Simulation summary

| Formula | Symmetry | Case | Functional | Remark | Result |
|---|---|---|---|---|---|
| NiSi2 | Fm-3m | dissolved Ta, rich limits set by the pure elements or spontaneous vacancies, ignoring other compounds | PBEsol on r2SCAN geometries | not checked against measurements; this route is in doubt | equilibrium activation energy of diffusion as an interstitial, from its most stable site (Ni-rich) 5.19 eV; equilibrium activation energy of diffusion as an interstitial, from its most stable site (Si-rich) 5.12 eV |
| initially bare Nb(110), after adsorbing 13.0 S per nm² | - | reaction 1/2 S2(g) → S(surface), 0.92 nm² cell | r2SCAN+rVV10 | this method missed its lab check; a rebuilt layer, which a real surface needn't reach | mean reaction energy (from zero up to this coverage) -3.55 eV; mean reaction energy (from 9.8 per nm² up to this coverage) -2.98 eV |
| tantalum nitride (TaN) | Fm-3m | substrate-free layer, 0.88 nm thick, parallel to the (100) plane, 4-layer slab at 300 K, current in the [011] direction | PBEsol + non-self-consistent spin-orbit coupling on rescaled r2SCAN geometries | not checked against measurements | ballistic conductance per width (Fermi level shifted by -0.2 eV) 15.8 G₀/nm; ballistic conductance per width (Fermi level shifted by -0.1 eV) 15.9 G₀/nm; ballistic conductance per width (Fermi level shifted by +0.1 eV) 16.7 G₀/nm; ballistic conductance per width (Fermi level shifted by +0.2 eV) 16.9 G₀/nm |
| reaction Ir(acac)(CO)2* → Ir(CH3C(O)CC(CH3)O)(CO)2* + H* on Ir(211) precovered with 5.5 H per nm² | - | 1.82 nm² cell, acac: acetylacetonate | harmonic transition-state theory on optB88-vdW//rev-vdW-DF2 | the same calculation in rev-vdW-DF2 missed its lab check on clean surfaces' barriers; an adsorbed state may be short-lived; the barrier may be far too high, as the path may not begin at the reactant's lowest pose; may be too fast, as any rise to the separated fragments isn't counted | log10 of the forward rate constant in s⁻¹ (200 °C) 6.9; log10 of the forward rate constant in s⁻¹ (300 °C) 8.1; log10 of the forward rate constant in s⁻¹ (400 °C) 9.0 |